Compound; Space group; Method; Remark; Y2BiO2–Y2SbO2 mixing energy (I4/mmm endmembers as reference) [meV/atom]
Y6BiSb2O6; Fmmm; r2SCAN meta-GGA; -; -0.007
Y6Bi2SbO6; Fmmm; MS0; doubtful: it includes the strain energy of another functional's geometry; 0.579